Computed values

formula	symmetry	method	a [angstrom]	b lattice parameter [angstrom]	unit cell dimension c [angstrom]	density [g/cc]	average nearest-neighbor distance ⟨d_NN⟩ [angstrom]	distance from arsenic to the closest atom in its first coordination shell [angstrom]
Cs4GaVAs4	I222	DFT-PBEsol	6.218	7.755	14.42	4.548	2.820	2.383